tungsten disulfide (WS2), S recoil, 2H phase, W coordination 3, 150 atoms, 0 K, r2SCAN+rVV10 a and c, Miller-Bravais recoil direction [-0.18 -0.82 1 0.12], 50° from the nearest bond, impact parameter 0.8 Å relative to the W atom 3.9 Å ahead, one trajectory, recoil energy 11.9 eV
functional: HSE06 on r²SCAN geometries
remark: not checked against measurements
potential energy over the perfect crystal's (at the trajectory's highest frame): 10.70 eV

boron nitride (BN), N recoil, h-BN structure, bonded to 3 B, 192-atom cell, 0 K, r2SCAN+rVV10 lattice parameters, PKA direction [0.16 -1 0.84 0.47] in four-index notation, 60° off-bond, 1.0 Å impact parameter on the N atom 4.2 Å ahead, individual trajectory, recoil energy 24.8 eV
functional: r²SCAN molecular dynamics
potential energy over the perfect crystal's (at 2.43 fs): 2.72 eV
potential energy over the perfect crystal's (at 3.66 fs): 4.79 eV
potential energy over the perfect crystal's (at 5.6 fs): 7.58 eV
potential energy over the perfect crystal's (at 7.7 fs): 10.18 eV
potential energy over the perfect crystal's (at 11.66 fs): 13.50 eV
potential energy over the perfect crystal's (at 17.53 fs): 16.75 eV

cubic aluminum arsenide (AlAs) (F-43m, cubic), Al recoil, primary knock-on atom with 4 bonds to As, initial kinetic energy 10.9 eV, directed along [-1 1 0.2], 43° from head-on with a bonded neighbor, aimed 0.6 Å wide of the Al atom 4.0 Å ahead, one 144-atom simulation at 0 K
functional: HSE06 on r²SCAN geometries
remark: not checked against measurements
potential energy over the perfect crystal's (at the trajectory's highest frame): 9.59 eV